When the reaction BH3(g) + Cl* → BH2* + HCl(g) (exchange with a surface group; the two bonds swap partners) at a surface Si atom on Cl-terminated Si(111) (1.15 nm² supercell) is calculated with r2SCAN+rVV10, the zero-point correction to the reaction energy (from the separated reactants to the separated products) is -0.02 eV.

When the etch step (*Si)GeH3 + *Ge-H → *Si + *Ge + GeH4(g) (GeH4 leaving, with a neighbour's H; once the site has reacted with 2 H2) on Si$_{0.5}$Ge$_{0.5}$(100)-(2×1):H (one H per dimer atom) (Ge center with bond distances of 1.53, 1.53 and 1.54 Å to H and 2.40 Å to Si before reaction, 2.40 Å bond cleaved, 1.22 nm² simulation cell) is calculated with r2SCAN+rVV10 (remark: may include the relief of strain in an etched pit; one random arrangement of the alloy), the zero-point correction to the reaction energy (to the separated products) is -0.07 eV.